Calculated properties

- orthorhombic TaWMo2Se8 in #25: PBE+D3(BJ) E_form -0.67 eV per atom
- cubic V2MoRu in #225, at p = 3 GPa: MACE-MPA-0 (machine-learned potential) (remark: without LO-TO splitting) highest-frequency Γ mode without LO–TO splitting 258 cm^-1
- cubic double perovskite MgSr2TeO6 in Fm-3m: PBE crystallographic density Dx 5.460 g/cm^3, ⟨dNN⟩ 2.131 Å, lattice parameter along the a axis 8.014 Å, ⟨dNN⟩ (Sr site, 12-fold coordination) 2.834 Å
- orthorhombic Fe2CuNi5 in #47: PBE E_form -0.04 eV per atom
- CsCl-type RuAl, under uniaxial strain of +1.6% in the [001] direction: PBE near-Fermi-level density of states (DOS, window half-width ≈ 0.2 eV) 0.812 states/eV per atom, average Fermi velocity 5.445 10⁵ m/s, elastic strain energy 2.438 meV/atom, axial stress under uniaxial loading (tensile positive) 3.530 GPa
- monoclinic Li2CrO3 in #12: PET-OMat-S (machine-learned potential) (remark: not the ground state) atomic volume 8.7 Å³ per atom
- AuIn in Imma: PBEsol lattice parameter along the a axis 2.887 Å, unit-cell parameter b 5.028 Å, cell parameter along the c axis 11.21 Å, crystallographic density Dx 12.72 g/cm^3, ⟨dNN⟩ 2.887 Å
- Sn3GeSi2N8 in Pm, +0.5% biaxial strain in the (100) plane: PBE (remark: doubtful) hole effective mass mh* harmonically averaged over directions 2.010 m0